DFT results

Compound; Symmetry; System; Functional; Result
diamond (C); -; Zn substitutional (Zn_{C}), charge +1, spin 3/2, about Td symmetry, nucleus: C with 4 C at 1.53 to 1.54 Å, 2.33 Å from the atom with the most spin, mean of 12 alike; hybrid DFT (HSE06); "isotropic HFCC for ¹³C 8.02 MHz; dipolar ¹³C hyperfine coupling constant T (A∥ = a_iso + 2T) 1.92 MHz; net spin within the atom's Voronoi cell 0.040 electrons; s contribution to the site's PAW-sphere spin magnetisation 0.004 electrons; PAW-sphere p spin population of the atom 0.028 electrons"
3C-SiC; F-43m; P on Si's site next to a vacancy of Si, 3C polytype, charge -1, spin 1, about Cs symmetry, nucleus: C with 3 Si at 1.82 to 1.83 Å, 3.32 Å from the atom with the most spin; DD-PBE0 on HSE06 geometries; "isotropic HFCC for ¹³C 60.2 MHz; dipolar ¹³C hyperfine coupling constant T (A∥ = a_iso + 2T) 22.0 MHz; net spin within the atom's Voronoi cell 0.503 electrons"